DFT results

With r²SCAN, we obtain for ScTa5C5 [Cm] (no spin) a formation energy of -0.72 eV per atom.

With r2SCAN+rVV10, we obtain for the γ-Sr2GeSe4 (110) surface an ionization potential (IP) of 6.04 eV.